| compound | symmetry | system | functional | mean U by linear response in r2SCAN [eV] | mean V to the ligands by linear response in r2SCAN [eV] |
|---|---|---|---|---|---|
| Mg2TiCl6 | P-31m | element: Ti | r2SCAN+U+V | 4.61 | 0.37 |